Calculated properties

| Compound | Symmetry | Functional | Energy of formation [eV/atom] |
|---|---|---|---|
| VPd15Bi4 | P4/mmm | r2SCAN | -0.22 |
| Y3ScCu2 | Pmc21 | r2SCAN | -0.09 |
| Sr2AgGa | P21/m | r2SCAN | -0.35 |
| Ho2OsB6 | Pbam | r2SCAN | -0.76 |
| SrAg3In3 | Pmmn | r2SCAN | -0.29 |
| Ba2ScAg3Bi4 | P-4m2 | r²SCAN+rVV10 | -0.57 |
| TlGeVTe3 | P21/m | r²SCAN+rVV10 | -0.33 |
| RbLi2PuCl6 | R-3 | r²SCAN+U | -2.25 |
| HgInAlTe4 | I-4 | r²SCAN+rVV10 | -0.42 |
| CaPd2Ga2 | P4/nmm | r2SCAN | -0.76 |
| K2NpO2Br4 | C2/m | r²SCAN+U | -2.07 |
| Zr3SnO4F6 | Fm-3m | r2SCAN | -3.58 |